First-principles data

ordered In0.5Ga0.5N (P3m1, trigonal), Hg replacing In, 1 in 9 by GGA-PBE (remark: doubtful: the moment doesn't fit the electron count, so bands are partly filled on this k-mesh) => total spin moment per cell 0.851 Bohr magnetons, max. atomic spin moment ms 0.127 Bohr magnetons
RuScP (P-62m, hexagonal), neutral P monovacancy (next to 3 Ru and 6 Sc), 27-atom cell, from the pure elements by MACE-MPA-0 (machine-learned potential) => formation enthalpy 3.87 eV
ordered Sn0.2Si0.8C (P3m1, trigonal) by GGA-PBEsol => lattice parameter along the a axis 3.178 Å, c lattice constant 13.08 Å
NbScO4 (Cmc21, orthorhombic) by DFT-LDA => average volume per atom 12.3 Å³/atom
Pt2S2SeTe (P3m1), neutral Pt interstitial, 24-atom cell by DFT-LDA => density of states within about 0.4 eV of the Fermi energy 0.337 states/eV per atom
Cd2PI (11-20) surface (P3m1, trigonal), 4.3 Å film by PET-MAD-S 1.6 (machine-learned potential) => surface energy 0.23 J m⁻²
K6Si2O7 (P21/c, monoclinic), neutral H interstitial defect, 30-atom cell, from the pure elements by WC (remark: doubtful: it includes the strain energy of another functional's geometry) => formation enthalpy 2.05 eV
Sn2Ge2SeTe3 (Cm, monoclinic) by DFT-LDA (remark: doubtful: the gap is so narrow that the bands may be inverted) => average electron effective mass 0.20 m0
CuPt-ordered In0.5Al0.5P (R3m, rhombohedral) by GGA-PBE (remark: doubtful: it includes the strain energy of another functional's geometry) => formation energy -0.40 eV atom⁻¹
BAlAsSb (11-20) surface (R3m, rhombohedral), 7.8 Å film by PBE+rVV10L => valence band maximum below the vacuum level 4.99 eV
Ge2Sb2S5 (P-3m1, trigonal), ultrathin sheet, 2 layers by r²SCAN+rVV10 => avg. NN distance rNN 2.670 Å, thickness excluding van der Waals radii 28.25 Å, average layer spacing d_avg 15.55 Å
WSe2, sheet by revPBE => electron affinity (EA) 3.51 eV
NiFe4 (001) surface (I4/mmm, tetragonal), 14.2 Å film by revPBE => work function φ 3.22 eV
W3GeSi5 (Cm, monoclinic) by PET-OMAD-S (machine-learned potential) => compression modulus 210 GPa
ordered Zr0.25Ti0.75O2 (Cmmm, orthorhombic) by HSE => calculated Eg^dir 3.736 eV
AlBNP (010) surface (Cm, monoclinic), 4.6 Å film by PET-MAD-S 1.6 (machine-learned potential) => surface energy 1.06 J m⁻²